First-principles data

At the DFT-PBEsol level, MgGeO2 (P3m1) shows a hole mass (harmonic mean over directions) of 2.618 m_e. According to DFT-PBEsol, O6PbY2Zr (I-42m, No. 121) has a hole mass (harmonic mean over directions) of 1.559 m_e. At the DFT (r2SCAN) level, PbZrO3 (Amm2) (+1.6% biaxial strain in the (001) plane, other dimensions held) shows a hole mass (harmonic mean over directions) of 0.650 m_e and a mean in-plane stress, positive in tension of 5.244 GPa. According to mBJ, Ca2O6TiZr (P4/mmm, No. 123) (under 4 GPa) (remark: doubtful) has a hole mass (harmonic mean over directions) of 1.536 m_e.